{"formula": "As1 In1 Na1", "sg": "C2/m", "xc": "DFT (PBEsol)", "average volume per atom [Å³ per atom]": 24.6}
{"formula": "Bi2 Na1 O6 Ta1", "sg": "R3", "case": "100% unlike-species pairs, R3 ordering", "xc": "DFT (r2SCAN)", "average volume per atom [Å³ per atom]": 14.3}
{"formula": "Nb1 Sn1 Ti2", "sg": "P42/mmc", "xc": "DFT (r2SCAN)", "average volume per atom [Å³ per atom]": 18.3}
{"formula": "Ag3 Ni5", "sg": "Pmm2", "xc": "DFT (r2SCAN)", "average volume per atom [Å³ per atom]": 13.1}